{"compound": "interstitial Ti in amorphous LaAlO3", "system": "electron chemical potential at midgap", "method": "DD-PBE0 on r2SCAN geometries", "remark": "not checked against measurements; a learned potential made the glass", "most stable charge state [e]": 4}
{"compound": "indium phosphide InP", "space_group": "F-43m, no. 216", "system": "Ni_i at the 30° P-core Shockley partial, Burgers vector 1/6⟨112⟩, line along ⟨110⟩, glide plane (111), core structure: glide set, with its core atoms paired along the line, one defect per 16.7 Å of line", "method": "HSE06 on r2SCAN geometries", "remark": "not checked against measurements", "most stable charge state (at the core, Fermi level at mid-gap) [e]": -1, "most stable charge state (in the bulk, Fermi level at mid-gap) [e]": 1, "transition level above the bulk valence band (+1/0, in the bulk) [eV]": 1.09}
{"compound": "an extra Y atom in hydrogenated amorphous silicon carbonitride (SiCN:H) with 21% H", "system": "Fermi level at mid-gap", "method": "DD-PBE0 on r2SCAN geometries", "remark": "not checked against measurements; the glass is a bond-switching model; the guest binds to a flaw of the glass in some cells", "most stable charge state [e]": 1}
{"compound": "interstitial Ag atom in porous organosilicate glass (SiCOH) with two methyls per three Si atoms", "system": "electron chemical potential at midgap", "method": "DD-PBE0 on r2SCAN geometries", "remark": "not checked against measurements; the glass is a bond-switching model", "most stable charge state [e]": 1}
{"compound": "interstitial Co in amorphous GeSe", "system": "electron chemical potential at midgap", "method": "DD-PBE0 on r2SCAN geometries", "remark": "not checked against measurements; a learned potential made the glass; an electronic state is unsure", "most stable charge state [e]": 0.00}
{"compound": "interstitial Y atom in porous organosilicate glass (SiCOH) with two methyls per three Si atoms", "system": "electron chemical potential at midgap", "method": "r²SCAN", "remark": "not checked against measurements; the glass is a bond-switching model; a higher charge may be more stable", "most stable charge state [e]": 1}
{"compound": "gallium arsenide GaAs", "space_group": "F-43m, no. 216", "system": "Be_i at the 90° As-core Shockley partial, Burgers vector 1/6⟨112⟩, line along ⟨110⟩, glide plane (111), core structure: glide set, with the double-period reconstruction, one defect per 16.0 Å of line", "method": "HSE06 on r2SCAN geometries", "remark": "not checked against measurements", "most stable charge state (at the core, Fermi level at mid-gap) [e]": -2, "most stable charge state (in the bulk, Fermi level at mid-gap) [e]": 2, "transition level above the bulk valence band (+2/0, in the bulk) [eV]": 0.76}
{"compound": "amorphous SiO2 with one OH group to six Si, containing one interstitial Rh atom", "system": "electron chemical potential at midgap", "method": "DD-PBE0 on r2SCAN geometries", "remark": "not checked against measurements; the glass is a bond-switching model", "most stable charge state [e]": 1}
{"compound": "an extra Ag atom in hydrogenated amorphous silicon carbonitride (SiCN:H) with 21% H", "system": "Fermi level at mid-gap", "method": "r2SCAN+rVV10 on r2SCAN geometries", "remark": "not checked against measurements; the glass is a bond-switching model; no lower charge was tried; the guest binds to a flaw of the glass in some cells", "most stable charge state [e]": -1}
{"compound": "Ge", "space_group": "Fd-3m, no. 227", "system": "hafnium replacing germanium at the Shockley partial of 90° character, Burgers vector 1/6⟨112⟩, line along ⟨110⟩, glide plane (111), core structure: glide set, with the double-period reconstruction, one defect per 16.1 Å of line", "method": "HSE06 on r2SCAN geometries", "remark": "not checked against measurements; an electronic state is unsure", "most stable charge state (at the core, Fermi level at mid-gap) [e]": 0.00, "most stable charge state (in the bulk, Fermi level at mid-gap) [e]": 0.00, "transition level above the bulk valence band (0/-1, at the core) [eV]": 0.46, "transition level above the bulk valence band (-1/-2, at the core) [eV]": 0.55}
{"compound": "gallium phosphide GaP", "space_group": "F-43m, no. 216", "system": "Cu interstitial at the P-core Lomer dislocation, Burgers vector 1/2⟨110⟩, line along ⟨110⟩, glide plane (001), core structure: 5/7 ring, one defect per 15.4 Å of line", "method": "HSE06 on r2SCAN geometries", "remark": "not checked against measurements; the crystal between the cell's cores is strongly sheared", "most stable charge state (at the core, Fermi level at mid-gap) [e]": -1, "most stable charge state (in the bulk, Fermi level at mid-gap) [e]": 1, "transition level above the bulk valence band (+1/-1, in the bulk) [eV]": 2.07}
{"compound": "interstitial W in amorphous Si3N4", "system": "electron chemical potential at midgap", "method": "HSE06 on r2SCAN geometries", "remark": "not checked against measurements; a learned potential made the glass; no lower charge was tried; the guest binds to a flaw of the glass in some cells", "most stable charge state [e]": 0.00}
{"compound": "SiC", "space_group": "F-43m, no. 216", "system": "nitrogen on the carbon site at the undissociated screw dislocation, Burgers vector 1/2⟨110⟩, line along ⟨110⟩, core structure: glide set, reconstructed with a double period, one defect per 12.3 Å of line", "method": "HSE06 on r2SCAN geometries", "remark": "not checked against measurements", "most stable charge state (at the core, Fermi level at mid-gap) [e]": 1, "most stable charge state (in the bulk, Fermi level at mid-gap) [e]": 1, "transition level above the bulk valence band (+1/0, at the core) [eV]": 1.45, "transition level above the bulk valence band (0/-1, at the core) [eV]": 2.08}
{"compound": "Sn_i in a-Si:H ([H] = 10 at.%)", "system": "electron chemical potential at midgap", "method": "PBEsol on r2SCAN geometries", "remark": "not checked against measurements; a learned potential made the glass; no lower charge was tried; this method may prefer other sites", "most stable charge state [e]": 0.00}
{"compound": "an extra Co atom in amorphous ZrO2", "system": "Fermi level at mid-gap", "method": "DD-PBE0 on r2SCAN geometries", "remark": "not checked against measurements; a learned potential made the glass", "most stable charge state [e]": 2}
{"compound": "extra Rh atom in organosilicate glass (SiCOH) with CH2 as a quarter of its bridges", "system": "electron chemical potential at midgap", "method": "DD-PBE0 on r2SCAN geometries", "remark": "not checked against measurements; the glass is a bond-switching model", "most stable charge state [e]": 0.00}
{"compound": "interstitial Co in amorphous Zn2SiO4", "system": "electron chemical potential at midgap", "method": "HSE06 on r2SCAN geometries", "remark": "not checked against measurements; a learned potential made the glass", "most stable charge state [e]": 2}
{"compound": "interstitial Ge in amorphous In2O3", "system": "electron chemical potential at midgap", "method": "HSE06 on r2SCAN geometries", "remark": "not checked against measurements; a learned potential made the glass; the cell was lower at charge +3, which isn't counted", "most stable charge state [e]": 4}
{"compound": "interstitial Rh in amorphous AlN", "system": "electron chemical potential at midgap", "method": "HSE06 on r2SCAN geometries", "remark": "not checked against measurements; a learned potential made the glass; no lower charge was tried", "most stable charge state [e]": 0.00}
{"compound": "gallium nitride GaN", "space_group": "P63mc, no. 186", "system": "interstitial O at the threading screw (c-type) dislocation, b = [0001], u = [0001], lowest-energy core of those found, linear defect density 1/(10.4 Å)", "method": "HSE06 on r2SCAN geometries", "remark": "not checked against measurements", "most stable charge state (at the core, Fermi level at mid-gap) [e]": 2, "most stable charge state (in the bulk, Fermi level at mid-gap) [e]": 0.00, "transition level above the bulk valence band (+2/0, at the core) [eV]": 1.72, "transition level above the bulk valence band (0/-2, at the core) [eV]": 2.96, "transition level above the bulk valence band (+2/0, in the bulk) [eV]": 1.50, "transition level above the bulk valence band (0/-2, in the bulk) [eV]": 2.81}
{"compound": "interstitial Pt in amorphous InGaZnO4", "system": "electron chemical potential at midgap", "method": "HSE06 on r2SCAN geometries", "remark": "not checked against measurements; a learned potential made the glass", "most stable charge state [e]": 2}
{"compound": "interstitial Ag in amorphous Al3O3N", "system": "electron chemical potential at midgap", "method": "HSE06 on r2SCAN geometries", "remark": "not checked against measurements; a learned potential made the glass", "most stable charge state [e]": 1}
{"compound": "interstitial Rh in amorphous HfAl2O5", "system": "electron chemical potential at midgap", "method": "DD-PBE0 on r2SCAN geometries", "remark": "not checked against measurements; a learned potential made the glass", "most stable charge state [e]": 1}